First-principles data

crystal, system, theory, remark, result
"indium zinc oxide (amorphous, 1 In per 3 Zn)", "O atom (bonded to 1 In and 3 Zn; 3.62 Å from the defect) at an O vacancy holding one H (charge -1; as H on metal; the missing O was bonded to 3 In and 1 Zn; nearest metals Zn at 1.8 Å, In at 1.9 Å, Zn at 2.0 Å, In at 2.8 Å and In at 3.7 Å)", HSE06 on r2SCAN geometries, "such values missed their lab check; a learned potential made the glass; it may ionize in a larger cell; metals trap two of the electrons, and in HSE06 such forms are almost never as stable as charge +1; includes a lasting rearrangement of the glass", C_Q(¹⁷O) 1.90 MHz
"indium gallium oxide (amorphous, 2 In per 1 Ga)", "O atom (bonded to 3 In and 1 Ga at 1.85 to 2.33 Å), defect-free, quenched sample 6", HSE06 on r2SCAN geometries, "such values missed their lab check; a learned potential made the glass; the sign means little, as η is near 1", C_Q(¹⁷O) -3.29 MHz
amorphous InGaZnO₄ generated with a cooling rate of 270 K/ps, "O atom (bonded to 2 Ga; to 2 Ga and 1 Zn without the defect; 2.06 Å from the defect) at interstitial H (charge -1; as a hydroxyl; nearest metals Zn at 2.3 Å, Zn at 2.4 Å, In at 3.0 Å, Ga at 3.0 Å and In at 3.0 Å)", DFT-r2SCAN, "such values missed their lab check; a learned potential made the glass; metals trap two of the electrons, and in HSE06 such forms are almost never as stable as charge +1", C_Q(¹⁷O) -5.47 MHz; ηQ 0.64
amorphous In-Ga-Zn oxide (In:Ga:Zn = 2:3:1), "O atom (bonded to 2 In, 1 Ga and 1 Zn at 1.90 to 2.47 Å), defect-free, quenched sample 8", DFT-r2SCAN, such values missed their lab check; a learned potential made the glass, C_Q(¹⁷O) -3.08 MHz; ηQ 0.82
"gallium zinc oxide (amorphous, 1 Ga per 5 Zn)", "O atom (bonded to 1 Ga and 2 Zn at 1.83 to 2.02 Å), defect-free, quenched sample 6", DFT-r2SCAN, "such values missed their lab check; a learned potential made the glass; the sign means little, as η is near 1", C_Q(¹⁷O) -3.82 MHz; ηQ 0.91
"indium gallium oxide (amorphous, 3 In per 1 Ga)", "O atom (bonded to 4 In; 3.70 Å from the defect) at an O vacancy holding one H (charge +1; as H on metal; the missing O was bonded to 3 In and 1 Ga; nearest metals In at 2.1 Å, Ga at 2.2 Å, In at 2.2 Å, In at 2.5 Å and In at 3.4 Å)", LAK on r2SCAN geometries, such values missed their lab check; a learned potential made the glass, C_Q(¹⁷O) -1.86 MHz
"gallium zinc oxide (amorphous, 2 Ga per 1 Zn)", "O atom (bonded to 3 Ga; 3.58 Å from the defect) at interstitial H (charge +1; as a hydroxyl; nearest metals Ga at 2.4 Å, Zn at 2.5 Å, Zn at 2.6 Å, Ga at 2.8 Å and Ga at 3.1 Å)", DFT-r2SCAN, such values missed their lab check; a learned potential made the glass, C_Q(¹⁷O) 5.27 MHz; ηQ 0.79
"In-Ga-Zn oxide (amorphous, 1:4:1 metal atomic ratio)", "O atom (bonded to 1 In, 1 Ga and 1 Zn; 3.59 Å from the defect) at an O vacancy holding one H (charge -1; as H on metal; the missing O was bonded to 1 In, 1 Ga and 1 Zn; nearest metals Ga at 1.5 Å, In at 1.8 Å, Zn at 2.3 Å, In at 3.4 Å and Ga at 3.6 Å)", LAK on r2SCAN geometries, "such values missed their lab check; a learned potential made the glass; metals trap two of the electrons, and in HSE06 such forms are almost never as stable as charge +1", C_Q(¹⁷O) 4.77 MHz
amorphous In-Ga-Zn oxide (In:Ga:Zn = 3:2:1), "O atom (bonded to 1 In, 1 Ga and 1 Zn at 1.91 to 2.22 Å), defect-free, quenched sample 6", HSE06 on r2SCAN geometries, such values missed their lab check; a learned potential made the glass, C_Q(¹⁷O) 4.12 MHz
amorphous In-Zn oxide (In:Zn = 2:1), "O atom (bonded to 4 In at 2.12 to 2.40 Å), defect-free, quenched sample 4", DFT-r2SCAN, "such values missed their lab check; a learned potential made the glass; the sign means little, as η is near 1", C_Q(¹⁷O) 2.33 MHz; ηQ 0.95
"indium gallium oxide (amorphous, 1 In per 5 Ga)", "O atom (bonded to 3 Ga; 3.00 Å from the defect) at an O vacancy (charge +2; the missing O was bonded to 3 Ga; nearest metals Ga at 1.7 Å, Ga at 2.1 Å, Ga at 2.2 Å, Ga at 2.5 Å and Ga at 3.3 Å)", LAK on r2SCAN geometries, such values missed their lab check; a learned potential made the glass, C_Q(¹⁷O) 5.45 MHz
amorphous In-Ga-Zn oxide (In:Ga:Zn = 2:1:3), "O atom (bonded to 2 Ga and 1 Zn; 3.10 Å from the defect) at interstitial H (charge +1; as a hydroxyl; nearest metals Zn at 2.4 Å, Zn at 2.5 Å, Zn at 2.6 Å, Ga at 2.9 Å and Zn at 3.2 Å)", LAK on r2SCAN geometries, such values missed their lab check; a learned potential made the glass; includes a lasting rearrangement of the glass, C_Q(¹⁷O) 4.23 MHz
"indium gallium oxide (amorphous, 1 In per 1 Ga)", "O atom (bonded to 3 Ga at 1.85 to 1.95 Å), defect-free, quenched sample 7", DFT-r2SCAN, such values missed their lab check; a learned potential made the glass, C_Q(¹⁷O) 7.17 MHz; ηQ 0.19
"indium zinc oxide (amorphous, 1 In per 2 Zn)", "O atom (bonded to 2 In and 2 Zn at 1.93 to 2.30 Å) (the lower in coupling of 2 such), defect-free, quenched sample 4", DFT-r2SCAN, such values missed their lab check; a learned potential made the glass, C_Q(¹⁷O) 2.08 MHz; ηQ 0.52
"indium zinc oxide (amorphous, 1 In per 1 Zn)", "O atom (bonded to 1 In and 2 Zn at 1.86 to 2.07 Å), defect-free, quenched sample 7", HSE06 on r2SCAN geometries, such values missed their lab check; a learned potential made the glass, C_Q(¹⁷O) 5.41 MHz
"In-Ga-Zn oxide (amorphous, 5:1:6 metal atomic ratio)", "O atom (bonded to 3 In and 2 Zn; to 3 In and 1 Zn without the defect; 2.42 Å from the defect) at an O vacancy with one H 2.7 Å away (charge -1; as H on metal; the missing O was bonded to 1 In and 3 Zn; the metals nearest to the vacant site are Zn at 1.6 Å, Zn at 1.8 Å, In at 2.0 Å, Zn at 2.2 Å and Zn at 3.1 Å)", LAK on r2SCAN geometries, "such values missed their lab check; a learned potential made the glass; it may ionize in a larger cell; metals trap two of the electrons, and in HSE06 such forms are almost never as stable as charge +1", C_Q(¹⁷O) -1.57 MHz
"indium zinc oxide (amorphous, 5 In per 1 Zn)", "O atom (bonded to 3 In and 1 Zn; 3.12 Å from the defect) at an O vacancy holding one H (charge +1; as H on metal; the missing O was bonded to 4 In; nearest metals In at 2.0 Å, In at 2.4 Å, In at 2.5 Å, In at 2.7 Å and Zn at 3.1 Å)", DFT-r2SCAN, such values missed their lab check; a learned potential made the glass, C_Q(¹⁷O) 3.48 MHz; ηQ 0.50
"In-Ga-Zn oxide (amorphous, 1:2:1 metal atomic ratio)", "O atom (bonded to 2 In, 1 Ga and 1 Zn; to 2 In and 2 Ga without the defect; 2.30 Å from the defect) at an O vacancy holding one H (charge +1; as H on metal; the missing O was bonded to 1 In and 2 Zn; nearest metals Zn at 1.9 Å, In at 1.9 Å, Zn at 1.9 Å, Ga at 3.5 Å and Ga at 3.7 Å)", HSE06 on r2SCAN geometries, such values missed their lab check; a learned potential made the glass; includes a lasting rearrangement of the glass, C_Q(¹⁷O) 4.42 MHz
"In-Ga-Zn oxide (amorphous, 1:3:6 metal atomic ratio)", "O atom (bonded to 1 In and 3 Zn; 3.47 Å from the defect) at an O vacancy (charge 0; the missing O was bonded to 1 Ga and 3 Zn; nearest metals Zn at 1.5 Å, Ga at 1.6 Å, Zn at 2.0 Å, Zn at 2.7 Å and Zn at 3.5 Å)", LAK on r2SCAN geometries, such values missed their lab check; a learned potential made the glass, C_Q(¹⁷O) -1.00 MHz
amorphous Ga₂O₃, "O atom (bonded to 3 Ga at 1.85 to 2.09 Å), defect-free, quenched sample 6", HSE06 on r2SCAN geometries, such values missed their lab check; a learned potential made the glass, C_Q(¹⁷O) 6.13 MHz
"indium zinc oxide (amorphous, 1 In per 5 Zn)", "O atom (bonded to 1 In and 2 Zn; 2.89 Å from the defect) at interstitial H (charge -1; as H on metal; nearest metals Zn at 1.7 Å, Zn at 1.8 Å, Zn at 2.2 Å, Zn at 2.7 Å and Zn at 2.7 Å)", HSE06 on r2SCAN geometries, such values missed their lab check; a learned potential made the glass; usually not the lowest form at this charge, C_Q(¹⁷O) 4.85 MHz
amorphous In₂O₃, "O atom (bonded to 3 In at 2.09 to 2.14 Å), defect-free, quenched sample 7", HSE06 on r2SCAN geometries, such values missed their lab check; a learned potential made the glass, C_Q(¹⁷O) 4.41 MHz
"In-Ga-Zn oxide (amorphous, 1:3:2 metal atomic ratio)", "O atom (bonded to 1 Ga and 3 Zn; 2.88 Å from the defect) at interstitial H (charge -1; as H on metal; nearest metals Zn at 1.6 Å, Ga at 1.9 Å, Ga at 2.7 Å, Zn at 2.7 Å and Zn at 3.6 Å)", HSE06 on r2SCAN geometries, such values missed their lab check; a learned potential made the glass; usually not the lowest form at this charge, C_Q(¹⁷O) 3.49 MHz
"In-Ga-Zn oxide (amorphous, 3:1:1 metal atomic ratio)", "O atom (bonded to 1 Ga and 2 Zn at 1.81 to 1.91 Å), defect-free, quenched sample 6", DFT-r2SCAN, such values missed their lab check; a learned potential made the glass, C_Q(¹⁷O) 5.18 MHz; ηQ 0.46